Cu2 Sn1 Te3 (space group Imm2, No. 44)
functional: DFT-PBEsol
atomic volume: 28 Å³/atom

Mn1 S4 Ti1 (space group P2/m, No. 10)
functional: BEEF-vdW
atomic volume: 21 Å³/atom